Calculated properties

When Se substituting for Br in Sn3Br2I4 (space group P-3m1) (25% Se) is calculated with optB88-vdW (remark: doubtful), the total spin magnetic moment of the cell is 0.483 Bohr magnetons and the largest atomic spin magnetic moment is 0.154 Bohr magnetons.

We ran r2SCAN+D3(BJ)-ATM on the neutral Cl vacancy (V_{Cl}) (site 1 of 2) in Na₂LiScCl₆ (space group R3) (40-atom cell) and found that its total spin magnetic moment of the cell is 1 Bohr magnetons and its largest atomic spin magnetic moment is 0.420 Bohr magnetons.

When B substituting for C (site 1 of 2) in RuC4O4 (space group Ibam) (1 in 16) is calculated with DFT (LDA) (remark: doubtful), the total spin magnetic moment of the cell is 0.188 Bohr magnetons and the largest atomic spin magnetic moment is 0.010 Bohr magnetons.

We ran DFT (PBEsol) on As replacing C (As_{C}) in silver tetracyanoborate (space group P-43m) (1 in 16) and found that its total spin magnetic moment of the cell is 1 Bohr magnetons and its largest atomic spin magnetic moment is 0.161 Bohr magnetons.

We ran HSE06+D3(BJ) on a neutral In vacancy (site 1 of 2) in In2Ga2S3Te (space group P3m1) (32-atom cell) (remark: doubtful) and found that its total spin magnetic moment of the cell is 1 Bohr magnetons.

We ran r2SCAN+rVV10 on neutral H in an interstitial position (Hᵢ) in alpha-K₃NiO₂ (24-atom cell) and found that its total spin magnetic moment of the cell is 5 Bohr magnetons and its largest atomic spin magnetic moment is 1.267 Bohr magnetons.

When Mn replacing Zn (Mn_{Zn}) in zinc-blende ZnS (space group F-43m) (1 in 16) is calculated with DFT (LDA), the total spin magnetic moment of the cell is 5.001 Bohr magnetons and the largest atomic spin magnetic moment is 4.141 Bohr magnetons.

When Ti substituting for Y in Ba3YSb3 (space group C2/c) (1 in 4) is calculated with optB88-vdW, the total spin magnetic moment of the cell is 1 Bohr magnetons and the largest atomic spin magnetic moment is 0.902 Bohr magnetons.

When Fe replacing Cu (Fe_{Cu}) (next to 10 Cu and 2 In) in Cu₇In (space group Fm-3m) (1 in 28) is calculated with DFT (PBEsol) (remark: doubtful), the total spin magnetic moment of the cell is 2.529 Bohr magnetons.

We ran EV93 on Bi replacing Ti (Bi_{Ti}) in strontium fluorotitanate (space group Fm-3m) (1 in 4) and found that its total spin magnetic moment of the cell is 1 Bohr magnetons and its largest atomic spin magnetic moment is 0.267 Bohr magnetons.

We ran DFT (PBEsol) on the neutral Ni vacancy (V_{Ni}) (next to 8 Ni and 4 Pd) in Pd₄Ni₅ (space group I4/mmm) (27-atom cell) (remark: doubtful) and found that its total spin magnetic moment of the cell is 14.72 Bohr magnetons.

We ran WC on Fe replacing Ta (Fe_{Ta}) in tantalum(V) oxide (space group Cmmm) (1 in 8) and found that its total spin magnetic moment of the cell is 3 Bohr magnetons and its largest atomic spin magnetic moment is 2.036 Bohr magnetons.

We ran DFT (r2SCAN) on neutral F in an interstitial position (Fᵢ) in Ca₂OsInO₆ (space group P2₁/c) (40-atom cell) (remark: not the ground state) and found that its total spin magnetic moment of the cell is 11 Bohr magnetons and its largest atomic spin magnetic moment is 1.561 Bohr magnetons.

We ran r2SCAN+rVV10 on Co substituting for Be in zinc-blende BeS (space group F-43m) (1 in 27) and found that its total spin magnetic moment of the cell is 3 Bohr magnetons and its largest atomic spin magnetic moment is 2.365 Bohr magnetons.

We ran DFT (r2SCAN) on vanadium replacing W in W₄MoO₁₂ (space group I4/mmm) (1 in 8) (remark: doubtful) and found that its total spin magnetic moment of the cell is 5.324 Bohr magnetons.

We ran DFT (PBEsol) on a neutral Co antisite on the Ru site (Co_{Ru}) in RuIrCo (space group I4mm) (27-atom cell) (remark: doubtful) and found that its total spin magnetic moment of the cell is 10.98 Bohr magnetons.

We ran hybrid DFT (HSE06) on Si replacing In (Si_{In}) in Fe₇InN₂ (space group Fm-3m) (1 in 4) (remark: doubtful) and found that its total spin magnetic moment of the cell is 73.36 Bohr magnetons.

When Nb replacing Zr (Nb_{Zr}) (site 1 of 2) in Zr₂TiSiO₈ (space group Cmm2) (1 in 8) is calculated with DFT (r2SCAN), the total spin magnetic moment of the cell is 1 Bohr magnetons and the largest atomic spin magnetic moment is 0.420 Bohr magnetons.

When Ru replacing Ti (Ru_{Ti}) in titanium(IV) sulfide (space group I4₁/amd) (1 in 8) is calculated with WC (remark: doubtful: the moment doesn't fit the electron count, so bands are partly filled on this k-mesh), the total spin magnetic moment of the cell is 1.075 Bohr magnetons and the largest atomic spin magnetic moment is 0.566 Bohr magnetons.

We ran PBEsol+SOC on P replacing O (P_{O}) (site 1 of 2) in Na₅PuO₆ (space group C2/m) (1 in 18) (remark: doubtful: the moment doesn't fit the electron count, so bands are partly filled on this k-mesh) and found that its total spin magnetic moment of the cell is 3.635 Bohr magnetons, its largest atomic spin magnetic moment is 1.201 Bohr magnetons and its max. abs. orbital moment on a single atom is 0.701 Bohr magnetons.

We ran DFT (r2SCAN) on N replacing O (N_{O}) in Ba₂HfFeO₆ (space group Fm-3m) (1 in 18) and found that its total spin magnetic moment of the cell is 7.001 Bohr magnetons and its largest atomic spin magnetic moment is 1.966 Bohr magnetons.

When P replacing S (P_{S}) (site 1 of 6) in ordered Cd₀.₈₇₅Zn₀.₁₂₅S (space group Amm2) (1 in 16) is calculated with DFT (PBEsol) (remark: doubtful), the total spin magnetic moment of the cell is 0.333 Bohr magnetons and the largest atomic spin magnetic moment is 0.118 Bohr magnetons.

When Cd substituting for Al in TaIrCoAl (space group R3m) (1 in 8) is calculated with DFT (PBEsol) (remark: doubtful: the moment doesn't fit the electron count, so bands are partly filled on this k-mesh), the total spin magnetic moment of the cell is 0.587 Bohr magnetons and the largest atomic spin magnetic moment is 1.274 Bohr magnetons.

We ran r2SCAN+D3(BJ) on P replacing Se (P_{Se}) in germanium(IV) selenide (space group C2/m) (1 in 24) and found that its total spin magnetic moment of the cell is 1 Bohr magnetons and its largest atomic spin magnetic moment is 0.457 Bohr magnetons.

We ran hybrid DFT (HSE06) on P replacing Sn (P_{Sn}) in distrontium stannate (space group P4₂/ncm) (1 in 4) (remark: doubtful) and found that its total spin magnetic moment of the cell is 0.500 Bohr magnetons and its largest atomic spin magnetic moment is 0.109 Bohr magnetons.

When Bi replacing Ca (Bi_{Ca}) in potassium calcium trichloride (space group Cmcm) (1 in 6) is calculated with DFT (r2SCAN), the total spin magnetic moment of the cell is 1 Bohr magnetons and the largest atomic spin magnetic moment is 0.409 Bohr magnetons.

We ran DFT (LDA) on the neutral Cd vacancy (V_{Cd}) in CaCdPH (space group P6₃mc) (32-atom cell) (remark: doubtful: the moment doesn't fit the electron count, so bands are partly filled on this k-mesh) and found that its total spin magnetic moment of the cell is 0.774 Bohr magnetons and its largest atomic spin magnetic moment is 0.089 Bohr magnetons.

When Cu substituting for Cd in CdHgZn2S4 (space group Pm) (1 in 4) is calculated with r2SCAN+rVV10, the total spin magnetic moment of the cell is 0.993 Bohr magnetons and the largest atomic spin magnetic moment is 0.364 Bohr magnetons.

When K replacing La (K_{La}) in LiLa₂FeO₆ (space group R-3) (1 in 8) is calculated with DFT (r2SCAN) (remark: not the ground state), the total spin magnetic moment of the cell is 14 Bohr magnetons and the largest atomic spin magnetic moment is 2.389 Bohr magnetons.

When Ni substituting for Cu in CuHg2GaTe4 (space group I-42m) (1 in 4) is calculated with WC, the total spin magnetic moment of the cell is 0.965 Bohr magnetons and the largest atomic spin magnetic moment is 0.599 Bohr magnetons.

When Mo replacing vanadium (Mo_{V}) in mcbirneyite (copper(II) orthovanadate) (1 in 4) is calculated with DFT (r2SCAN), the total spin magnetic moment of the cell is 5 Bohr magnetons and the largest atomic spin magnetic moment is 0.637 Bohr magnetons.

When the neutral Ge vacancy (V_{Ge}) in HfGe₂SiO₈ (space group C2/m) (24-atom cell) is calculated with mTASK, the total spin magnetic moment of the cell is 4 Bohr magnetons and the largest atomic spin magnetic moment is 0.786 Bohr magnetons.